crystal  symmetry  system  method  result
beta-beryllium oxide  -  -2% uniaxial strain along [110]  HSE06 hybrid DFT  min. optical phonon freq. at Γ (imag. as negative) 188.8 cm-1
CdPbSn2Te4  P2/m  on the lattice of MgPbSn2Te4  PET-OMAD-S (machine-learned potential)  min. optical phonon freq. at Γ (imag. as negative) 23.09 cm-1
I3 Rb2 Tl1  Immm, orthorhombic  -  r2SCAN meta-GGA  min. optical phonon freq. at Γ (imag. as negative) 25.03 cm-1
Ca2 Ge1 Te3  P-3m1, trigonal  -  DFT (PBEsol)  min. optical phonon freq. at Γ (imag. as negative) 63.40 cm-1; κl,avg (300 K) 2.817 W/m·K; κL perpendicular to c at 300 K 2.858 W/m·K; lattice thermal conductivity parallel to c (300 K) 2.734 W/m·K; direction-averaged lattice contribution to the thermal conductivity at 300 K with every element isotopically pure 2.863 W/m·K